First-principles data

Bi3TaO7 (C2221) was studied in r2SCAN+rVV10, where its energy of formation equals -1.95 eV per atom.
Within DFT (r2SCAN), Zr$_{2}$CH (#156) (non-spin-polarized) is found to have an energy of formation of -0.81 eV per atom.
Within r2SCAN+rVV10, perovskite SmScO$_{3}$ is found to have an energy of formation of -3.89 eV per atom.
GeSi$_{7}$ (#199) was studied in DFT (r2SCAN), where its energy of formation equals 0.00 eV per atom.
Ba15LaCu8O24 (C2) was studied in r2SCAN+U, where its energy of formation equals -2.29 eV per atom.
GeSb$_{4}$Se$_{4}$ (#164) was studied in DFT (r2SCAN), where its energy of formation equals -0.17 eV per atom.
Within DFT (PBEsol), Ti$_{3}$Se$_{4}$ (#176) is found to have an energy of formation of -1.27 eV per atom.
Al$_{4}$GeSb$_{2}$Se (#121) was studied in r2SCAN+rVV10, where its energy of formation equals -0.30 eV per atom.
CrTi2O5 (P-1) was studied in r2SCAN+U+rVV10, where its energy of formation equals -2.98 eV per atom.
Tb$_{2}$PbTe (#141) was studied in DFT (r2SCAN), where its energy of formation equals -1.23 eV per atom.
Within DFT (r2SCAN), Zr$_{6}$Ta$_{6}$F (#227) (non-spin-polarized) is found to have an energy of formation of -0.33 eV per atom.
TbPtIn$_{5}$ (#123) was studied in r2SCAN+rVV10, where its energy of formation equals -0.56 eV per atom.
Cu2As (P4/nmm) was studied in DFT (r2SCAN), where its energy of formation equals 0.00 eV per atom.
CaZrNi$_{2}$As$_{2}$ (#164) was studied in r2SCAN+rVV10, where its energy of formation equals -0.97 eV per atom.
MgCd$_{3}$S$_{4}$ (#215) was studied in r2SCAN+rVV10, where its energy of formation equals -1.00 eV per atom.
Within HSEsol, Pb$_{7}$BeSn$_{8}$Te$_{16}$ (#8) is found to have an energy of formation of -0.33 eV per atom.